First-principles data

- TiGa4O8 (space group C2/m), missing gallium atom (v_Ga), site 4i at 0.46 0 0.29, in the growth that favours it most: r2SCAN with HSE06 band edges ΔEf(q = +3) with the Fermi energy at the VBM 1.85 eV, ΔEf(q = +2) with the Fermi energy at the VBM 2.65 eV, ΔEf(q = -2) with the Fermi energy at the VBM 7.94 eV, ΔEf(q = -3) with the Fermi energy at the VBM 9.46 eV